Calculated properties

crystal, symmetry, functional, γ_surf [J/m2]
(1 1 1) Sn3In2Mg3As8 surface, P-42m, r²SCAN+rVV10, 0.7